According to LAK on r2SCAN geometries, a Ga atom (bonded to 4 O; 3.57 Å from the defect) at interstitial H (charge -1; as H on metal; nearest metals Ga at 1.7 Å, Ga at 1.8 Å, Ga at 2.8 Å, Ga at 3.0 Å and Ga at 3.6 Å) in amorphous Ga-Zn oxide (Ga:Zn = 5:1) (remark: such values missed their lab check; a learned potential made the glass; usually not the lowest form at this charge; includes a lasting rearrangement of the glass) has a ⁷¹Ga C_Q of -19.6 MHz. At the PBEsol on r2SCAN geometries level, interstitial H (2.0 Å into the amorphous ZrO2 from the electrode's outer plane; nearest its centre are H at 0.0 Å, O at 1.0 Å and O at 2.0 Å) in a stack of TiN(001)/a-ZrO2/TiN(001) stack with 5.2 extra O atoms per nm² (remark: atoms' shifts narrowly missed their lab check; one small model of the interface) shows a defect-induced initial-state Zr 3d binding-energy shift for one atom 2.7 Å from the defect center (lower-valued of 2 site types at that distance) of -0.06 eV, an initial-state Zr 3d core-level shift (CLS) in binding energy due to the defect for a single atom at 2.7 Å from its centre (higher in value of 2 inequivalent sites there) of 0.02 eV, an initial-state Zr 3d BE with the defect minus that without it, for one atom 2.9 Å from the defect center of 0.04 eV, an initial-state Ti 2p BE with the defect minus that without it, for one atom 2.9 Å from the defect center of 0.04 eV, an initial-state O 1s BE with the defect minus that without it, for one atom 3.1 Å from the defect center of 0.03 eV and an initial-state Ti 2p BE with the defect minus that without it, for one atom 3.1 Å from the defect center of 0.03 eV. According to r2SCAN on HSE06 geometries, Co on La's site in hexagonal La2O3 (P-3m1) (charge -1, spin 3/2, about C3v symmetry, nucleus: La with 7 O at 2.33 to 2.81 Å, 3.3 Å from the atom with the most spin, mean of 3 alike) (remark: hardly checked against measurements for such a metal; the isotropic part lacks core polarization) has a ¹³⁹La isotropic hyperfine coupling constant of -0.41 MHz and an anisotropic HF constant b of ¹³⁹La (defined by A∥ = a + 2b) of 0.25 MHz. According to ωB97M-V/SMD//B3LYP-D4 with 12 explicit outer waters, the aqueous [AsO3(C2H4NO2)]²⁻ ion (tetrahedral, singlet, ligand bound by 1 amine N; ligand, in any protonation state: glycinate) has a total intrinsic atomic orbital (IAO) charge on the outer waters of -0.66 e.